{"compound": "Zn₁₆(O₂)₂(OH)₁₅F₁₃", "space_group": "P1", "method": "r2SCAN", "E_form [eV per atom]": -1.65}
{"compound": "Li₃SiTe₃", "space_group": "P3̄", "method": "r²SCAN+rVV10", "E_form [eV per atom]": -0.69}
{"compound": "Mg₆Rh₅Au", "space_group": "Cmmm", "method": "r2SCAN", "E_form [eV per atom]": -0.52}
{"compound": "W₂Cu", "space_group": "I4/mcm", "method": "r2SCAN", "E_form [eV per atom]": 0.40}
{"compound": "GdSnI₈O₂₃Cl", "space_group": "P1", "method": "r²SCAN+rVV10", "E_form [eV per atom]": -0.69}
{"compound": "Sc₄Ir₃Hg₂", "space_group": "Cmmm", "method": "r2SCAN", "E_form [eV per atom]": -0.85}
{"compound": "SnV₂Br₆", "space_group": "P321", "method": "r²SCAN+rVV10", "E_form [eV per atom]": -1.03}
{"compound": "NiRuGa₂", "space_group": "Fm3̄m", "method": "r2SCAN", "E_form [eV per atom]": -0.35}
{"compound": "Pm8Al3N6", "space_group": "P21/m", "method": "r2SCAN", "E_form [eV per atom]": -1.30}
{"compound": "Co12Zn3InN3", "space_group": "Amm2", "method": "r2SCAN", "E_form [eV per atom]": 0.02}
{"compound": "ZrPtSn", "space_group": "F-43m", "method": "vdW-DF3-opt2", "E_form [eV per atom]": -1.03}
{"compound": "CuHgBeAlTe₄", "space_group": "Pc", "method": "r²SCAN+rVV10", "E_form [eV per atom]": -0.34}
{"compound": "TaNb₂Sb", "space_group": "P4/nmm", "method": "r²SCAN+rVV10", "E_form [eV per atom]": -0.12}
{"compound": "NbV3O10", "space_group": "P-4m2", "method": "r²SCAN+rVV10", "E_form [eV per atom]": -2.52}
{"compound": "Pb₂YSbO₆", "space_group": "R3", "method": "HSEsol", "E_form [eV per atom]": -1.94}
{"compound": "In₄S₃", "space_group": "Pnnm", "method": "r²SCAN+rVV10", "E_form [eV per atom]": -0.59}